{"formula": "SrMn2O3", "sg": "Cmc21, orthorhombic", "xc": "r2SCAN+U, at 300 K with vibrations", "volume at 300 K with vibrations by r2SCAN+U [Å³ per atom]": 15.46}
{"formula": "AgCdSbSe4", "sg": "I-4, tetragonal", "case": "bands: hse06, direction: fastest, kelvin: 300, field: 100, length: 50", "xc": "ensemble Monte Carlo (on r2SCAN's valleys corrected by HSE06)", "mean velocity of electrons over their first 50 nm at 100 kV/cm [10⁷ cm/s]": 1.95, "electron mobility along the field by Monte Carlo [cm²/(V s)]": 1000}
{"formula": "ScOF", "sg": "Pca21", "case": "temperature: 300", "xc": "Boltzmann equation in r2SCAN", "mean lattice thermal conductivity in r2SCAN at 300 K [W/(m K)]": 4.7, "lattice thermal conductivity in its worst direction at 300 K by the Boltzmann equation in r2SCAN [W/(m K)]": 3.14, "ratio of the best direction's lattice thermal conductivity to the worst's at 300 K by the Boltzmann equation in r2SCAN": 1.76, "mean width of the phonons, as a share of their frequency, at 300 K by the Boltzmann equation in r2SCAN [%]": 2.95, "share of the lattice thermal conductivity that is tunnelling between modes at 300 K by the Boltzmann equation in r2SCAN [%]": 14.20}
{"formula": "Mg6Ti2TaO5N4", "sg": "P-3m1, trigonal", "xc": "r2SCAN, for the best-conducting or the mean polarisation", "energy of the lowest plasmon for the best-conducting or the mean polarisation [eV]": 2.11}